compound  space group  functional  calculated electronic band gap [eV]
trigonal V₄CaBaN₈  P-31m  HSE06  2.29